At the RPA+rSE@PBEsol//r2SCAN+rVV10 level, aniline adsorbed on amorphous SiO2 with 4.1 OH per nm² (undissociated, 0.69 molecules/nm²) (remark: the same calculation in CCSD(T)-corrected RPA+rSE missed its lab check; one small patch, and a learned potential made the glass; the surface is metastable, as it has a lower form) shows an adsorption energy (negative if bound) of -1.03 eV.
According to r2SCAN+rVV10//rev-vdW-DF2, MoCl4(ads) on H-precovered Mo(110) with an H areal density of 5.3 × 10^14 cm⁻² (lateral cell area: 1.12 nm²) (remark: the same calculation in rev-vdW-DF2 missed its lab check on clean surfaces; it may split as it lands) has an adsorption energy (negative if bound) of -5.87 eV.
At the rev-vdW-DF2//r2SCAN+rVV10 level, the SiHCl3 adsorption complex on Si0.5Ge0.5(100)-(2x1) at an chlorine coverage of one atom per dimer atom (undissociated, 0.82 molecules/nm²) (remark: not checked against measurements; one random arrangement of the alloy) shows an adsorption energy (negative if bound) of -0.25 eV.
According to optB88-vdW//rev-vdW-DF2, CH4 adsorbed on Ru(0001) precovered with 5.9 I per nm² (1.02 nm² cell) (remark: the same calculation in rev-vdW-DF2 missed its lab check on clean surfaces) has an adsorption energy (negative if bound) of -0.29 eV and a change in adsorption energy from the clean surface (positive if weaker) of -0.13 eV.
According to RPBE-D3//r2SCAN+rVV10, MgCp2 adsorbed on bare Si(100), with buckled dimers (p(2×2)) (undissociated, 0.85 molecules/nm²) (remark: the same calculation in r2SCAN+rVV10 missed its lab check; partly dissociated, with a bond stretched by over 18%) has an adsorption energy (negative if bound) of -1.89 eV.
According to rev-vdW-DF2//r2SCAN+rVV10, atomic N adsorbed on bare GaAs(110) (coverage 0.74 per nm²) (remark: the same calculation in r2SCAN+rVV10 missed its lab check; a bond of the surface opens) has an adsorption energy (negative if bound) of -3.58 eV and an adsorption energy (against half a free N2 molecule) of 1.58 eV.
According to r2SCAN+rVV10, Sn(NMe2)4 adsorbed on hydroxylated monoclinic ZrO2(-111), with 4.5 bridging OH per nm² (undissociated, 0.75 molecules/nm²) (remark: not checked against measurements; a bond of the surface opens) has an adsorption energy (negative if bound) of -2.29 eV.
At the optB88-vdW//rev-vdW-DF2 level, Ir(EtCp)(cod) adsorbed on Ir(111) precovered with 5.0 O per nm² (1.61 nm² cell, cod: 1,5-cyclooctadiene) (remark: the same calculation in rev-vdW-DF2 missed its lab check on clean surfaces) shows an adsorption energy (negative if bound) of -1.68 eV and a change in adsorption energy from the clean surface (positive if weaker) of -0.22 eV.
At the r2SCAN+rVV10//rev-vdW-DF2 level, SiCl4 adsorbed on Si-terminated NiSi2(111) (remark: the same calculation in rev-vdW-DF2 missed its lab check) shows an adsorption energy (negative if bound) of -0.42 eV and a formation energy (against HCl(g), SiH4(g) and H2(g)) of -3.75 eV.
According to optB88-vdW//rev-vdW-DF2, SiBr3I adsorbed on Si-terminated TaSi2(10-12) (remark: the same calculation in rev-vdW-DF2 missed its lab check) has an adsorption energy (negative if bound) of -0.64 eV and a formation energy (against HBr(g), SiH4(g), HI(g) and H2(g)) of -3.63 eV.
According to r2SCAN+rVV10, BF3/bixbyite-Y2O3(111) (clean surface) (undissociated, 0.52 molecules/nm²) (remark: not checked against measurements) has an adsorption energy (negative if bound) of -2.94 eV.
According to RPA+rSE@PBEsol//r2SCAN+rVV10, HfCl4 adsorbed on amorphous Si3N4 with 4.3 NH2 and 4.3 NH per nm² (undissociated, 0.86 molecules/nm²) (remark: not checked against measurements; one small patch, and a learned potential made the glass; the surface is metastable, as it has a lower form) has an adsorption energy (negative if bound) of -2.16 eV.
At the r2SCAN+rVV10 level, EtNH2 adsorbed on hydroxylated monoclinic HfO2(-111), with 2.3 terminal OH and 2.3 bridging OH per nm² (undissociated, 0.76 molecules/nm²) (remark: not checked against measurements) shows an adsorption energy (negative if bound) of -1.63 eV.
According to r2SCAN+rVV10//rev-vdW-DF2, N(CH3)3 adsorbed on AlCl-precovered Rh(111) with 9.9 AlCl per nm² (lateral cell area: 1.01 nm²) (remark: the same calculation in rev-vdW-DF2 missed its lab check on clean surfaces; the slab's lower magnetic state isn't used) has an adsorption energy (negative if bound) of -0.40 eV.
At the r2SCAN+rVV10 level, TMSCl adsorbed on the clean Ti(0001) surface (undissociated, 0.84 molecules/nm²) (remark: this method missed its lab check; the slab's magnetism is unchecked; the slab's magnetism is probably much exaggerated; at best metastable, as a reacted form is lower in r2SCAN+rVV10) shows an adsorption energy (negative if bound) of -0.53 eV.
At the optB88-vdW//rev-vdW-DF2 level, Cu(dmap)2 adsorbed on Al-terminated θ-CuAl2(001) precovered with 21.9 Cu per nm² (1.83 nm² cell, dmap: 1-dimethylamino-2-propoxide) (remark: the same calculation in rev-vdW-DF2 missed its lab check on clean surfaces; the surface itself rearranges; a bond is so stretched that an adsorbate may be little more than its pieces; the layer has a lower arrangement that the search missed; the layer is metastable) shows an adsorption energy (negative if bound) of -4.38 eV.